DFT results

Compound	System	Theory	Remark	¹¹⁵In C_Q [MHz]	Quadrupolar asymmetry parameter ηQ
amorphous InGaZnO4 (a-InGaZnO4)	In atom (with a share of the trapped electrons; neighbours O at 2.11, 2.12, 2.26 and 2.41 Å; nearest metal Ga at 2.64 Å; 4.52 Å from the defect) at interstitial H (charge -1; as a hydroxyl; nearest metals Ga at 2.4 Å, Zn at 2.6 Å, In at 2.8 Å, Ga at 3.1 Å and Zn at 3.3 Å)	LAK on r²SCAN geometries	such values missed their lab check, which had only other elements; a learned potential made the glass; metals trap two of the electrons, and in HSE06 such forms are almost never as stable as charge +1; includes a lasting rearrangement of the glass	-309	0.64